DFT results

rhombohedral LaWN$_{3}$ by r²SCAN → average volume per atom 13.0 Å³/atom
As$_{8}$S$_{14}$ (P$\bar{1}$, triclinic) by r2SCAN+D4 → ΔH$_{f}$ -0.03 eV per atom